Simulation summary

formula	symmetry	theory	remark	result
AlAuHf	P-6m2	PET-OMat-S (machine-learned potential)	-	VRH shear modulus G 65.24 GPa; E_VRH 167.2 GPa; energy per atom referenced to the F-43m structure -37.33 meV atom⁻¹; Voigt-Reuss-Hill Poisson ratio ν_VRH 0.281; longitudinal acoustic velocity (polycrystalline average) 4.188 km/s; S-wave velocity of the polycrystalline material 2.310 km/s
Cu3V	Fm-3m	MACE-MPA-0 (machine-learned potential)	-	VRH shear modulus G 43.91 GPa; E_VRH 119.0 GPa; Voigt-Reuss-Hill Poisson ratio ν_VRH 0.355
Ni2LaBaP2	P-3m1	SevenNet-l3i5 (machine-learned potential)	-	VRH shear modulus G 35.23 GPa; E_VRH 94.11 GPa; elastic modulus C11 155.3 GPa; elastic modulus C12 85.58 GPa; elastic modulus C13 66.67 GPa; elastic modulus C33 122.5 GPa
NaRb5SOTe	P4mm	SevenNet-l3i5 (machine-learned potential)	-	VRH shear modulus G 4.59 GPa; E_VRH 12.38 GPa; maximum zone-centre phonon frequency ω_max of the modelled cell 379.6 cm⁻¹; ΔE_mix vs. P4/mmm Rb5NaO2Te and P4/mmm Rb5NaS2Te 9.922 meV atom⁻¹; Voigt-Reuss-Hill Poisson ratio ν_VRH 0.349
Cu3Ru2Mo3	P-4m2	PET-OMat-S (machine-learned potential)	-	VRH shear modulus G 48.30 GPa; E_VRH 135.0 GPa; elastic modulus C11 230.2 GPa; elastic modulus C12 203.4 GPa; elastic modulus C13 214.5 GPa; elastic modulus C33 264.6 GPa
In2S2BrI	Cm	DFT (LDA)	-	VRH shear modulus G 9.89 GPa; E_VRH 25.89 GPa; Voigt-Reuss-Hill Poisson ratio ν_VRH 0.308
Zn2HgMgSe4	I-42m	SevenNet-0 (machine-learned potential)	-	VRH shear modulus G 16.87 GPa; E_VRH 45.46 GPa; elastic modulus C11 60.79 GPa; elastic modulus C12 42.63 GPa; elastic modulus C13 43.46 GPa; elastic modulus C33 66.75 GPa
Pd2Rb4SeS3	Cm	DFT-PBEsol	-	VRH shear modulus G 16.53 GPa; E_VRH 42.62 GPa; maximum zone-centre phonon frequency ω_max of the modelled cell 314.0 cm⁻¹; ΔE_mix vs. Immm Rb2PdS2 and Immm Rb2PdSe2 3.925 meV atom⁻¹; Voigt-Reuss-Hill Poisson ratio ν_VRH 0.290; longitudinal acoustic velocity (polycrystalline average) 3.484 km/s
Al3PAsSb	Cm	DFT-r2SCAN	-	VRH shear modulus G 42.29 GPa; E_VRH 106.2 GPa; Voigt-Reuss-Hill Poisson ratio ν_VRH 0.256; Vickers hardness (empirical model) 6.386 GPa; longitudinal acoustic velocity (polycrystalline average) 6.018 km/s
ZrNi6Al	P4/mmm	MACE-MPA-0 (machine-learned potential)	-	VRH shear modulus G 87.99 GPa; E_VRH 226.1 GPa; elastic modulus C11 275.2 GPa; elastic modulus C12 129.1 GPa; elastic modulus C13 135.2 GPa; elastic modulus C33 229.3 GPa
FeZn2	Cmcm	SevenNet-0 (machine-learned potential)	doubtful: it relaxed to a cell whose proportions differ from the given one's by over 8%	VRH shear modulus G 28.59 GPa; E_VRH 78.57 GPa; Voigt-Reuss-Hill Poisson ratio ν_VRH 0.374; longitudinal acoustic velocity (polycrystalline average) 4.329 km/s; S-wave velocity of the polycrystalline material 1.941 km/s; θ_D from the mean sound velocity 273.0 K
Al2TeS4	C2/m	PET-MAD-S 1.6+D3(BJ) (machine-learned potential)	-	VRH shear modulus G 15.59 GPa; E_VRH 38.25 GPa; Voigt-Reuss-Hill Poisson ratio ν_VRH 0.227
VAuS2	R-3m	SevenNet-l3i5 (machine-learned potential)	-	VRH shear modulus G 25.34 GPa; E_VRH 68.38 GPa; elastic modulus C11 83.76 GPa; elastic modulus C12 50.11 GPa; elastic modulus C13 54.39 GPa; elastic modulus C33 280.9 GPa
GaIn3N2As2	Cm	PET-MAD-S 1.6+D3(BJ) (machine-learned potential)	-	VRH shear modulus G 39.08 GPa; E_VRH 102.7 GPa; Voigt-Reuss-Hill Poisson ratio ν_VRH 0.314; Vickers hardness (empirical model) 5.900 GPa; longitudinal acoustic velocity (polycrystalline average) 4.792 km/s; S-wave velocity of the polycrystalline material 2.497 km/s
Ga7P2Sb5	R3m	DFT-PBEsol	-	VRH shear modulus G 34.67 GPa; E_VRH 86.61 GPa; elastic modulus C11 108.2 GPa; elastic modulus C12 33.57 GPa; elastic modulus C13 28.51 GPa; elastic modulus C33 120.4 GPa
MgHf2N	Cmcm	PET-OMat-S (machine-learned potential)	-	VRH shear modulus G 63.00 GPa; E_VRH 157.4 GPa; Voigt-Reuss-Hill Poisson ratio ν_VRH 0.249; longitudinal acoustic velocity (polycrystalline average) 4.401 km/s; S-wave velocity of the polycrystalline material 2.544 km/s; θ_D from the mean sound velocity 327.9 K